ordered Ge₀.₂₅Si₀.₇₅ (space group No. 115), cobalt on the silicon site, ordered alloy, 4-fold Si-coordinated 1c site, mean host bond length 2.36 Å by DD-RSH-CAM => nearest-neighbour Co–Si distance, charge state -2 2.39 angstrom, Co off-site displacement, q = -2 0.00 angstrom